Calculated properties

monoclinic LaAcF6 (No. 11); PBEsol, from the elastic constants; longitudinal sound speed of a polycrystal: 4.52 km/s; shear sound speed of a polycrystal: 2.38 km/s; Debye temperature from the elastic constants: 319 K